First-principles data

[DFT-r2SCAN] InGaZnO₄ in P2/m, monoclinic, N–vacancy defect pair (N_O–V_O), ordered cation arrangement, most stable geometry at each charge q (remark: the pair may not be bound; the supercell may bias an open shell's anisotropy; not checked against measurements): min eig(Pij), elastic dipole tensor, q = +2, EF − E_VBM = 0 (positive for expansion) = 2.6 eV, elastic dipole tensor, middle principal component, q = +2, EF at VBM, positive if the defect expands the lattice = 5.3 eV, elastic dipole tensor, max. principal value (q = +2, EF at VBM, > 0 for expansion) = 10.7 eV
[DFT-PBEsol] a 4-atom Ta cluster on Si(111), with one CH3 on each top Si atom, lowest form found, unreacted with the surface (remark: the same calculation in r2SCAN+rVV10 missed its lab check; may include a change of the surface itself; rests on an intact structure that is metastable against reacting with the surface): binding energy per atom relative to isolated adatoms (positive = bound) = 4.71 eV, reaction energy for cluster(N) → cluster(N−1) + isolated adatom, all adsorbed = 5.76 eV
[RPBE//rev-vdW-DF2] reaction Ru(dmpd)2* + H* → Ru(dmpd)* + Hdmpd* on Ru(0001), Hdmpd: 2,4-dimethyl-1,3-pentadiene, dmpd: 2,4-dimethylpentadienyl (remark: this method puts whole depositions too far uphill): ΔrE for separately adsorbed species = -1.65 eV
[DFT-r2SCAN] monoclinic HfO₂ in P2₁/c, monoclinic, Mo in an interstitial position, at the energy minimum of the migration path (remark: a rival form or path lies close; not checked against measurements): V_rel (q = +2, EF = VBM) = 8.1 Å³, relaxation volume for q = +2, EF at the CBM = 9.8 Å³
[r2SCAN+rVV10] tBuOH adsorbed on bare Cu(111), non-dissociative adsorption, θ = 1.14 nm⁻²: shortest bond from adsorbate O to surface Cu = 2.17 Å, largest-magnitude change in C-O bond length on adsorption (signed) = 0.028 Å
[HSE06 ΔSCF on r2SCAN geometries] α-quartz SiO₂, Al–As defect pair (Al_Si–As_Si), charge 0, atom: O with 1 As at 1.64 Å and 1 Al at 1.81 Å, 1.6 Å from the defect (remark: such values missed their lab check): O 1s core-level shift relative to the perfect crystal = 0.26 eV
[r2SCAN on r2SCAN+rVV10 geometries] 4H-SiC(0001), with one OH on each top Si atom, surface O atom (bonded to H and Si, and to O of the adsorbate; donating an H bond to O; level with the adsorbate-free surface's top heavy atom) beside adsorbed atomic O, coverage 1.02 per nm² (remark: an idealized termination; at best metastable, as a reacted form is lower; less sure, as electrons probably drifted into a level that the hole pulls down): O Bader charge (core-hole state, incl. hole charge) = -0.64 e
[r2SCAN+rVV10 on rev-vdW-DF2 geometries] bare α-Al2O3(0001), ordered monolayer of the phosphonic acid C12H24F3O3P (R-PO(OH)2 → RPO3H* + H*, R = 12,12,12-trifluorododecyl, H* on a surface anion) (remark: not checked against measurements; a small difference, which magnifies errors; at one density or more, protons moved, so the layer isn't quite the equation's product; at one density or more, includes a rearrangement of the surface): differential reaction energy per molecule from 2.56 to 3.41 molecules/nm² (negative = favorable) = -2.7 eV